Computed values

amorphous LaAlO3 network, one H2O molecule | PBE0-D3(BJ) on r2SCAN+rVV10 geometries (remark: not checked against measurements; a learned potential made the glass; for the intact gas, which may also react with the glass; in some cells a lower site may be missing, or a structure isn't fully relaxed) | binding energy at the deepest site in the host (free gas as zero, negative if bound, median across 5 cells) -1.09 eV
amorphous MgAl2O4, one N2 molecule | PBE0-D3(BJ) on r2SCAN+rVV10 geometries (remark: not checked against measurements; a learned potential made the glass; in some cells the gas is partly an ion, which semilocal DFT favours) | binding energy at the deepest site in the host (free gas as zero, negative if bound, median across 5 cells) 1.02 eV
amorphous Y2O3, one Ar atom | r2SCAN+rVV10 (remark: not checked against measurements; a learned potential made the glass) | binding energy at the deepest site in the host (free gas as zero, negative if bound, median across 5 cells) 1.09 eV | ZPE-corrected solution energy at the most stable site (relative to the free gas, negative if bound, median of 5 cells) 1.12 eV
amorphous Na2Si2O5 network, one H2 molecule | r2SCAN on r2SCAN+rVV10 geometries (remark: not checked against measurements; a learned potential made the glass) | binding energy at the deepest site in the host (free gas as zero, negative if bound, median across 5 cells) -0.07 eV
amorphous GeSe2 network, one HCl molecule | r2SCAN+rVV10 (remark: not checked against measurements; a learned potential made the glass; in some cells counted from a lower form of the glass) | binding energy at the deepest site in the host (free gas as zero, negative if bound, median across 5 cells) -0.45 eV | ZPE-corrected solution energy at the most stable site (relative to the free gas, negative if bound, median of 5 cells) -0.42 eV
amorphous La2Si2O7 network, one He atom | r2SCAN+rVV10 (remark: not checked against measurements; a learned potential made the glass) | binding energy at the deepest site in the host (free gas as zero, negative if bound, median across 5 cells) 0.02 eV | ZPE-corrected solution energy at the most stable site (relative to the free gas, negative if bound, median of 5 cells) 0.06 eV
amorphous Sc2O3 network, one triplet O2 molecule | r2SCAN on r2SCAN+rVV10 geometries (remark: not checked against measurements; a learned potential made the glass; the search can miss sites where the gas takes an electron or reacts; in some cells the gas is partly an ion, which semilocal DFT favours, or some of the gas's spin passes to the glass) | binding energy at the deepest site in the host (free gas as zero, negative if bound, median across 5 cells) 1.67 eV
amorphous Zr2Al2O7, one H2 molecule | r2SCAN+rVV10 (remark: not checked against measurements; a learned potential made the glass; for the intact gas, which may also react with the glass) | binding energy at the deepest site in the host (free gas as zero, negative if bound, median across 5 cells) 0.12 eV | ZPE-corrected solution energy at the most stable site (relative to the free gas, negative if bound, median of 5 cells) 0.31 eV
amorphous As2Se3, one NH3 molecule | r2SCAN+rVV10 (remark: not checked against measurements; a learned potential made the glass; in some cells counted from a lower form of the glass) | binding energy at the deepest site in the host (free gas as zero, negative if bound, median across 5 cells) -0.60 eV | ZPE-corrected solution energy at the most stable site (relative to the free gas, negative if bound, median of 5 cells) -0.51 eV